crystal & case & method & remark & ⟨dNN⟩ [Å] & out-of-plane distance between the outermost atoms [Å] & distance from a substituent to the closest unsubstituted atom of the slab [Å] \\
\hline
TiPt5 & (100) film, about 10 Å thick, with Co for the outermost Pt & PBEsol & doubtful & 2.547 & 7.448 & 2.488 \\